Simulation summary

formula; system; method; remark; IP [eV]
HgCl2; sheet; HSE06@PBE; -; 8.64
AgBiCl₄; nanosheet; DFT (PBE); -; 6.21
ordered InTe₀.₅Se₀.₅; nanosheet, uniaxially strained in-plane by +2%, normal to a shortest lattice vector, remaining dimensions unchanged; DFT (LDA); doubtful; 5.49
GeTaVS₆; nanosheet; DFT (LDA); -; 5.81